DFT results

- Cu7NiO8 [P4/mmm]: r2SCAN+U E_form -0.8 eV atom⁻¹
- Na2PtCuSn2 [P2_1/m]: DFT-r2SCAN modulus of rigidity 23 GPa, elastic modulus 62 GPa
- Pt2Ga3 [P-3m1]: r2SCAN+rVV10 net spin moment 0.0 Bohr magnetons per atom
- (010) BeAl2SeS3 surface [Pnma]: r2SCAN+rVV10 γ_surf 0.3 J/m²
- (10-1) Ca2Pb2YInTe6 surface [C2/m]: DFT-r2SCAN γ_surf 0.3 J/m²
- La4GeN3 [P21/m], (103) surface: DFT-r2SCAN (remark: on (103), N next to La, H to Ge and La) r2SCAN activation energy for dissociation of adsorbed NH3 0.54 eV, ETS for NH3 dissociation in r2SCAN -0.41 eV, r2SCAN dissociative adsorption energy of NH3 (adjacent fragments) -1.54 eV
- Be2Sn3Se3S3Cl4 [P-1]: DD-r2SCANH with spin-orbit coupling calculated electronic band gap 2.5 eV
- Nb16Sn5C12 [P-6m2], (0001) surface: r2SCAN+rVV10 work function 5.2 eV
- Hf16NiAg8Te7 [P4mm]: DFT-r2SCAN V/N 22 Å³ per atom
- K2NaRuO5 [P3_1]: DFT-HSE06 calculated direct gap Eg^dir 1.90 eV
- Mg9In2N8 [C2]: DFT-r2SCAN B0 113 GPa
- (21-30) Y4AlN3 surface [P6_3/mmc]: r2SCAN+rVV10 γ_surf 1.6 J/m²